Calculated properties

With HISS, we obtain for Hf on Si's site next to interstitial H in α-quartz SiO2 (space group P3221) (net spin 1 μB at charge 0 and 0 μB at charge -1, in a metastable form at charge 0) (remark: one charge is never the lowest (negative U); one vibration describes it poorly; such barriers missed their lab check, and real ones can be far lower) a classical e⁻ capture barrier (CCD curve crossing, q<sub>initial</sub> = 0) of 0.26 eV, a Marcus electron-capture barrier, q = 0 of 0.18 eV, a classical hole capture barrier at charge -1 from the configuration coordinate diagram of 2.19 eV and a ΔE<sub>b</sub> for h⁺ capture (Marcus), initial charge state -1 of 0.32 eV.

With HISS, we obtain for a titanium interstitial in 4H-carborundum (spin magnetic moments of 3 and 2 μB in charge states +1 and 0, respectively) (remark: the spin is unsure; from an extrapolated curve; such barriers missed their lab check, and real ones can be far lower) a classical e⁻ capture barrier (CCD curve crossing, q<sub>initial</sub> = +1) of 0.00 eV.

Calculations on tungsten at the gallium position in wurtzite gallium(III) nitride (spin magnetic moments of 1 and 2 μB in charge states +2 and +1, respectively) with HSE (remark: such barriers missed their lab check, and real ones can be far lower) yield a classical e⁻ capture barrier (CCD curve crossing, q<sub>initial</sub> = +2) of 0.21 eV, a Marcus electron-capture barrier, q = +2 of 0.18 eV and a ΔE<sub>b</sub> for h⁺ capture (Marcus), initial charge state +1 of 0.65 eV.

With r²SCAN, we obtain for a vacancy of Si next to interstitial F in zinc-blende SiGe (space group F-43m) (an ordered alloy, net spin 2 μB at charge -1 and 1 μB at charge -2) (remark: the same atoms are lower as another defect; the spin is unsure; one charge would lose its carrier to a band; such barriers missed their lab check, and real ones can be far lower) a classical e⁻ capture barrier (CCD curve crossing, q<sub>initial</sub> = -1) of 0.06 eV, a Marcus electron-capture barrier, q = -1 of 0.06 eV and a ΔE<sub>b</sub> for h⁺ capture (Marcus), initial charge state -2 of 0.88 eV.

Calculations on a nitrogen interstitial in monoclinic hafnium dioxide (space group P2<sub>1</sub>/c) (spin magnetic moments of 1 and 0 μB in charge states -2 and -3, respectively) with HISS (remark: one charge is never the lowest (negative U); the same atoms are lower as another defect; the carrier changes its orbital on the way; such barriers missed their lab check, and real ones can be far lower) yield a classical e⁻ capture barrier (CCD curve crossing, q<sub>initial</sub> = -2) of 0.22 eV and a Marcus electron-capture barrier, q = -2 of 0.10 eV.

With DD-r2SCAN, we obtain for a vacant indium site in indium gallium zinc oxide (space group P2/m) (ordered-cation cell, In site, coordination number 6 (O), d<sub>avg</sub> = 2.19 Å, M = 1 μB (q = -2), M = 0 μB (q = -3)) (remark: from an extrapolated curve; such barriers missed their lab check, and real ones can be far lower) a classical hole capture barrier at charge -3 from the configuration coordinate diagram of 0.26 eV.

Calculations on indium at the zirconium position in monoclinic zirconium oxide (spin magnetic moments of 1 and 0 μB in charge states 0 and -1, respectively) with HSE (remark: the same atoms are lower as another defect; such barriers missed their lab check, and real ones can be far lower) yield a classical e⁻ capture barrier (CCD curve crossing, q<sub>initial</sub> = 0) of 1.25 eV.

Calculations on Be on C's site in C (space group Fd-3m) (net spin 2 μB at charge 0 and 1 μB at charge -1) with HSE (remark: the spin is unsure; the carrier changes its orbital on the way; from an extrapolated curve; such barriers missed their lab check, and real ones can be far lower) yield a classical hole capture barrier at charge -1 from the configuration coordinate diagram of 0.83 eV.

With HSE, we obtain for platinum at the hafnium position in ordered Hf<sub>0.5</sub>Zr<sub>0.5</sub>O<sub>2</sub> (space group Pc) (spin magnetic moments of 0 and 1 μB in charge states 0 and -1, respectively) (remark: from an extrapolated curve; such barriers missed their lab check, and real ones can be far lower) a classical e⁻ capture barrier (CCD curve crossing, q<sub>initial</sub> = 0) of 0.16 eV.

Calculations on a molybdenum interstitial in c-elemental silicon (spin magnetic moments of 1 and 0 μB in charge states +1 and 0, respectively) with HSE (remark: from an extrapolated curve; such barriers missed their lab check, and real ones can be far lower) yield a classical hole capture barrier at charge 0 from the configuration coordinate diagram of 0.16 eV.

Calculations on a native silicon interstitial in beta-trisilicon tetranitride (space group P6<sub>3</sub>/m) (spin magnetic moments of 0 and 1 μB in charge states 0 and -1, respectively) with r²SCAN (remark: the spin is unsure; a lower electronic state was found; one vibration describes it poorly; from an extrapolated curve; such barriers missed their lab check, and real ones can be far lower) yield a classical e⁻ capture barrier (CCD curve crossing, q<sub>initial</sub> = 0) of 0.01 eV.

With HISS, we obtain for sulfur at the oxygen position in bixbyite indium sesquioxide (space group Ia-3) (overall spin moment 0 μB when the defect charge is +4, 1 μB when it is +3, metastable arrangement when it is +4) (remark: the same atoms are lower as another defect; a lower electronic state was found; one charge is never the lowest (negative U); one vibration describes it poorly; the host also self-traps holes; such barriers missed their lab check, and real ones can be far lower) a classical hole capture barrier at charge +3 from the configuration coordinate diagram of 0.56 eV.

Calculations on phosphorus at the oxygen position in rocksalt magnesia (spin magnetic moments of 0 and 1 μB in charge states +5 and +4, respectively) with HSE (remark: it has rearranged away from the named sites; one charge is never the lowest (negative U); an unsure charge correction; the carrier changes its orbital on the way; one vibration describes it poorly; from an extrapolated curve; such barriers missed their lab check, and real ones can be far lower) yield a classical e⁻ capture barrier (CCD curve crossing, q<sub>initial</sub> = +5) of 1.88 eV.

Calculations on ruthenium at the aluminum position in alpha-aluminium oxide (space group R-3c) (spin magnetic moments of 3 and 2 μB in charge states +2 and +1, respectively) with DD-r2SCAN (remark: such barriers missed their lab check, and real ones can be far lower) yield a classical hole capture barrier at charge +1 from the configuration coordinate diagram of 0.36 eV and a ΔE<sub>b</sub> for h⁺ capture (Marcus), initial charge state +1 of 0.32 eV.

Calculations on a vacant gallium site in β-gallia (Ga site, CN = 4 (O), d<sub>avg</sub> = 1.84 Å, M = 1 μB (q = 0), 2 μB (q = -1), metastable at q = 0) with HISS (remark: one charge is never the lowest (negative U); may be a broken-symmetry spin state; the host also self-traps holes; from an extrapolated curve; such barriers missed their lab check, and real ones can be far lower) yield a classical hole capture barrier at charge -1 from the configuration coordinate diagram of 0.03 eV.

Calculations on Mn on La's site in hexagonal La2O3 (space group P-3m1) (net spin 3 μB at charge +1 and 4 μB at charge 0, in a metastable form at charge +1) with HSE (remark: one charge is never the lowest (negative U); may be a broken-symmetry spin state; the host also self-traps holes; from an extrapolated curve; such barriers missed their lab check, and real ones can be far lower) yield a classical hole capture barrier at charge 0 from the configuration coordinate diagram of 0.03 eV and a ΔE<sub>b</sub> for h⁺ capture (Marcus), initial charge state 0 of 0.04 eV.

With DD-r2SCAN, we obtain for silicon at the aluminum position in wurtzite aluminium nitride (space group P6<sub>3</sub>mc) (spin magnetic moments of 1 and 0 μB in charge states 0 and -1, respectively) (remark: one charge is never the lowest (negative U); a lower electronic state was found; such barriers missed their lab check, and real ones can be far lower) a classical e⁻ capture barrier (CCD curve crossing, q<sub>initial</sub> = 0) of 0.19 eV and a Marcus electron-capture barrier, q = 0 of 0.16 eV.

Calculations on a pair made of oxygen at the phosphorus position and zinc at the gallium position in zincblende gallium(III) phosphide (spin magnetic moments of 1 and 0 μB in charge states -1 and -2, respectively) with HISS (remark: one charge is never the lowest (negative U); the pair isn't bound at some charges; one vibration describes it poorly; from an extrapolated curve; such barriers missed their lab check, and real ones can be far lower) yield a classical hole capture barrier at charge -2 from the configuration coordinate diagram of 0.51 eV.